DFT results

Ga3InSe4 (P3m1) by PBE+D3(BJ) => elastic constant C13 11.63 GPa, elastic constant C33 36.35 GPa, elastic constant C44 10.78 GPa, Poisson's ratio (Hill average) 0.245